DFT results

## Ba3MgTiWO9 [P6_3mc]
r²SCAN with the gap of HSE06, with independent particles results
maximum principal index of refraction at λ = 450 nm: 2.15

## TaSbO4 [Pna21]
r²SCAN with the gap of HSE06, with independent particles results
maximum principal index of refraction at λ = 450 nm: 2.44